Compound; System; Theory; Result
Ir(acac)3 adsorbed on Ir(111) precovered with 1.2 acac per nm²; 1.61 nm² cell, acac: acetylacetonate; rev-vdW-DF2; "d_min(C–Ir), adsorbate C to surface Ir 2.15 Å; d_min(O–Ir), adsorbate O to surface Ir 2.11 Å; max. C-C bond length (adsorbate) 1.52 Å; longest Ir–O bond in the adsorbed species 2.08 Å; longest C–O bond in the adsorbed species 1.45 Å"
CH adsorbed on Al/Ir-terminated IrAl(110); -; rev-vdW-DF2; "d_min(C–Ir), adsorbate C to surface Ir 1.97 Å; C–H bond length in the adsorbate 1.10 Å"